First-principles data

The mean line of the regular Pt atoms inside the electrode in a stack of Pt(111)/a-Al2O3/Pt(111) was studied in PBEsol on r²SCAN geometries (remark: one small model of the interface), where its SD of the initial-state Pt 4f CLS over atomic sites equals 0.05 eV.